DFT results

trigonal ZnHg5Te6 in P31m, no. 157 by DFT (PBEsol) → enthalpy of mixing ΔH_mix from the P63mc end members ZnTe and HgTe 4.059 meV atom⁻¹